Simulation summary

N_O with added F near the a-HfO2/a-In2O3 interface, at a depth of 5.5 Å in amorphous In2O3 from interface 1 | HSE06 (remark: one site in one model; includes a wider rearrangement of the stack; an unsure charge correction; its depth differs with its charge; not checked against measurements) | fluorine binding energy with respect to interstitial F 5.8 Å into amorphous In2O3 (positive = bound), Fermi level at the valence-band maximum of amorphous In2O3: 0.98 eV | binding energy of F relative to interstitial F at 5.8 Å into the amorphous In2O3, positive for bound, EF at the a-In2O3 midgap: 0.98 eV